DFT results

1. melt-quenched amorphous AsSbTeSe (atomic ratio As:Sb:Te:Se = 26:31:11:32): r²SCAN+rVV10 (remark: a learned potential made the glass; this method failed its lab check; its conductivities tend to be low) diffuson thermal conductivity (Allen-Feldman) at 300 K 0.154 W/(m·K), thermal diffusivity κ/(ρc) at 300 K 0.117 mm²/s
2. amorphous Zr42Hf25Ti25Ta8 oxide: r²SCAN+rVV10 (remark: a learned potential made the glass; this method failed its lab check; its conductivities tend to be low) diffuson thermal conductivity (Allen-Feldman) at 300 K 0.899 W/(m·K), thermal diffusivity κ/(ρc) at 300 K 0.361 mm²/s
3. melt-quenched amorphous Al26.9La17.9O30.9N24.3: r²SCAN+rVV10 (remark: a learned potential made the glass; this method failed its lab check; its conductivities tend to be low) diffuson thermal conductivity (Allen-Feldman) at 300 K 0.798 W/(m·K), thermal diffusivity κ/(ρc) at 300 K 0.380 mm²/s
4. melt-quenched amorphous Hf25.9Al6.5Nb1.7O65.9: r²SCAN+rVV10 (remark: a learned potential made the glass; this method failed its lab check; its conductivities tend to be low) diffuson thermal conductivity (Allen-Feldman) at 300 K 0.840 W/(m·K), thermal diffusivity κ/(ρc) at 300 K 0.333 mm²/s
5. amorphous Y59Si41 oxide: r²SCAN+rVV10 (remark: a learned potential made the glass; this method failed its lab check; its conductivities tend to be low) diffuson thermal conductivity (Allen-Feldman) at 300 K 0.769 W/(m·K), thermal diffusivity κ/(ρc) at 300 K 0.349 mm²/s
6. melt-quenched amorphous SiB0.085N0.61 (mass density 2.596 g cm⁻³): r²SCAN+rVV10 (remark: a learned potential made the glass; this method failed its lab check; its conductivities tend to be low) diffuson thermal conductivity (Allen-Feldman) at 300 K 0.914 W/(m·K), thermal diffusivity κ/(ρc) at 300 K 0.488 mm²/s
7. melt-quenched amorphous InSiTe (atomic ratio In:Si:Te = 12:20:68): r²SCAN+rVV10 (remark: a learned potential made the glass; this method failed its lab check; its conductivities tend to be low) diffuson thermal conductivity (Allen-Feldman) at 300 K 0.115 W/(m·K), thermal diffusivity κ/(ρc) at 300 K 0.104 mm²/s
8. melt-quenched amorphous GeSbTeSe (atomic ratio Ge:Sb:Te:Se = 25:17:14:44): r²SCAN+rVV10 (remark: a learned potential made the glass; this method failed its lab check; its conductivities tend to be low) diffuson thermal conductivity (Allen-Feldman) at 300 K 0.152 W/(m·K), thermal diffusivity κ/(ρc) at 300 K 0.117 mm²/s
9. melt-quenched amorphous Ta16.8La5.5Nb4.9Hf3.4O69.4: r²SCAN+rVV10 (remark: a learned potential made the glass; this method failed its lab check; its conductivities tend to be low) diffuson thermal conductivity (Allen-Feldman) at 300 K 0.681 W/(m·K), thermal diffusivity κ/(ρc) at 300 K 0.303 mm²/s
10. melt-quenched amorphous GeSbSe (atomic ratio Ge:Sb:Se = 29:14:57): r²SCAN+rVV10 (remark: a learned potential made the glass; this method failed its lab check; its conductivities tend to be low) diffuson thermal conductivity (Allen-Feldman) at 300 K 0.173 W/(m·K), thermal diffusivity κ/(ρc) at 300 K 0.125 mm²/s
11. melt-quenched amorphous Sn15.8Si10.4Zn5.4In4.3O64.2: r²SCAN+rVV10 (remark: a learned potential made the glass; this method failed its lab check; its conductivities tend to be low) diffuson thermal conductivity (Allen-Feldman) at 300 K 0.698 W/(m·K), thermal diffusivity κ/(ρc) at 300 K 0.300 mm²/s
12. melt-quenched amorphous Si39.7Al3O4N53.3: r²SCAN+rVV10 (remark: a learned potential made the glass; this method failed its lab check; its conductivities tend to be low) diffuson thermal conductivity (Allen-Feldman) at 300 K 1.45 W/(m·K), thermal diffusivity κ/(ρc) at 300 K 0.697 mm²/s
13. amorphous Al38Hf32Sc16Ta14 oxide: r²SCAN+rVV10 (remark: a learned potential made the glass; this method failed its lab check; its conductivities tend to be low) diffuson thermal conductivity (Allen-Feldman) at 300 K 0.905 W/(m·K), thermal diffusivity κ/(ρc) at 300 K 0.363 mm²/s
14. melt-quenched amorphous GeSiTe (atomic ratio Ge:Si:Te = 26:39:35): r²SCAN+rVV10 (remark: a learned potential made the glass; this method failed its lab check; its conductivities tend to be low) diffuson thermal conductivity (Allen-Feldman) at 300 K 0.178 W/(m·K), thermal diffusivity κ/(ρc) at 300 K 0.133 mm²/s
15. amorphous C50Si30H14B6 at 2.181 g/cm³: r²SCAN+rVV10 (remark: a learned potential made the glass; this method failed its lab check; its conductivities tend to be low) diffuson thermal conductivity (Allen-Feldman) at 300 K 0.931 W/(m·K), thermal diffusivity κ/(ρc) at 300 K 0.515 mm²/s
16. amorphous Al50Hf50 oxide: r²SCAN+rVV10 (remark: a learned potential made the glass; this method failed its lab check; its conductivities tend to be low) diffuson thermal conductivity (Allen-Feldman) at 300 K 0.910 W/(m·K), thermal diffusivity κ/(ρc) at 300 K 0.357 mm²/s
17. melt-quenched amorphous Hf23.7Zr14.5O32.8N29.1: r²SCAN+rVV10 (remark: a learned potential made the glass; this method failed its lab check; its conductivities tend to be low) diffuson thermal conductivity (Allen-Feldman) at 300 K 0.840 W/(m·K), thermal diffusivity κ/(ρc) at 300 K 0.345 mm²/s
18. melt-quenched amorphous Hf23Sc12.4O64.6: r²SCAN+rVV10 (remark: a learned potential made the glass; this method failed its lab check; its conductivities tend to be low) diffuson thermal conductivity (Allen-Feldman) at 300 K 0.863 W/(m·K), thermal diffusivity κ/(ρc) at 300 K 0.340 mm²/s
19. melt-quenched amorphous Hf17Ta8Mg5.9Al3.8O65.4: r²SCAN+rVV10 (remark: a learned potential made the glass; this method failed its lab check; its conductivities tend to be low) diffuson thermal conductivity (Allen-Feldman) at 300 K 0.799 W/(m·K), thermal diffusivity κ/(ρc) at 300 K 0.319 mm²/s
20. melt-quenched amorphous Nb18.7Ti6Si2.1Te3.3O69.8: r²SCAN+rVV10 (remark: a learned potential made the glass; this method failed its lab check; its conductivities tend to be low) diffuson thermal conductivity (Allen-Feldman) at 300 K 0.785 W/(m·K), thermal diffusivity κ/(ρc) at 300 K 0.363 mm²/s
21. melt-quenched amorphous GeSiSe (atomic ratio Ge:Si:Se = 44:26:30): r²SCAN+rVV10 (remark: a learned potential made the glass; this method failed its lab check; its conductivities tend to be low) diffuson thermal conductivity (Allen-Feldman) at 300 K 0.256 W/(m·K), thermal diffusivity κ/(ρc) at 300 K 0.165 mm²/s
22. amorphous Hf64Ti36 oxide: r²SCAN+rVV10 (remark: a learned potential made the glass; this method failed its lab check; its conductivities tend to be low) diffuson thermal conductivity (Allen-Feldman) at 300 K 0.867 W/(m·K), thermal diffusivity κ/(ρc) at 300 K 0.335 mm²/s
23. melt-quenched amorphous AsSe (atomic ratio As:Se = 46:54): r²SCAN+rVV10 (remark: a learned potential made the glass; this method failed its lab check; its conductivities tend to be low) diffuson thermal conductivity (Allen-Feldman) at 300 K 0.158 W/(m·K), thermal diffusivity κ/(ρc) at 300 K 0.116 mm²/s
24. amorphous Ge33Sb26Te30S11: r²SCAN+rVV10 (remark: a learned potential made the glass; this method failed its lab check; its conductivities tend to be low) diffuson thermal conductivity (Allen-Feldman) at 300 K 0.165 W/(m·K), thermal diffusivity κ/(ρc) at 300 K 0.124 mm²/s